* NbRuIrCu [Pmmm], +1.2% biaxial strain in the (001) plane: PET-OMAD-S (machine-learned potential) strain-induced change in total energy 4.454 meV/atom, avg. in-plane stress (+ = tension) 4.069 GPa
* Ba6NiMn [P-31c]: DFT-r2SCAN (remark: not the ground state) formation energy per atom 0.16 eV per atom